First-principles data

HSE predicts that a Hf atom (bonded to 1 H at 1.99 Å and 7 O at 2.07 to 2.39 Å; bonded to the added H; 4.2 Å into the monoclinic HfO2 from the interface) at interstitial H (charge -1; 4.5 Å into the monoclinic HfO2 from the interface) in a stack of interface model of monoclinic HfO2(001) on a-SiO2 (remark: one small model of the interface) has an IAO partial charge on Hf in the ground state of 1.47 e.

HSE gives a Hf atom (bonded to 6 O at 2.02 to 2.35 Å; bonded to the added O; 0.5 Å into the amorphous HfO2 from the interface) at interstitial O (charge 0; 0.5 Å into the amorphous HfO2 from the interface) in a stack of a-HfO2 on a-InGaZnO4 (remark: one small model of the interface) an IAO partial charge on Hf in the ground state of 1.61 e.

HSE gives a Hf atom (bonded to 6 O at 1.95 to 2.32 Å; 2.7 Å from the defect's centre; 1.3 Å into the orthorhombic Hf0.5Zr0.5O2 from the interface) at an O vacancy (charge +2; 3.0 Å into the orthorhombic Hf0.5Zr0.5O2 from the interface) in a stack of (100)-oriented orthorhombic Hf0.5Zr0.5O2 on amorphous SiO2 (remark: one small model of the interface; the alloy is an ordered stand-in) an IAO partial charge on Hf in the ground state of 1.55 e.

HSE predicts that a Hf atom (bonded to 6 O at 1.95 to 2.49 Å; 0.8 Å into the amorphous SiO2 from the SiO2/HfO2 interface nearest the channel's lower face) in a stack of HfO2/SiO2/Si0.75Ge0.25(001) (channel strained to Si) (remark: one small model of the interface; the alloy is an ordered stand-in) has an IAO partial charge on Hf in the ground state of 1.65 e.